First-principles data

| Formula | Space group | Case | Theory | ²⁷Al quadrupolar coupling constant [MHz] | Atomic spin population (Voronoi partitioning) [electrons] |
|---|---|---|---|---|---|
| wurtzite aluminium nitride | P63mc, hexagonal | W-for-Al substitution, charge +2, spin 1/2, about Cs symmetry, nucleus: Al with 4 N at 1.86 to 1.94 Å, 3.08 Å from the atom with the most spin | DD-PBE0 on HSE06 geometries | 8.57 | 0.011 |